Computed values

hydroxylated α-cristobalite SiO₂(101) (single silanols, 4.9 OH/nm²), O atom (bonded to C and Al) of intact adsorbed Al(OMe)3, coverage 0.61 per nm²; PBEsol ΔSCF on r²SCAN+rVV10 geometries (remark: its lab check passed, but had no case like this); O 1s XPS peak position on a binding-energy scale zeroed at the adsorbate-free surface's vacuum level and calibrated with one measured line 536.88 eV; O 1s chemical shift referenced to the substrate's own O 1s line -1.06 eV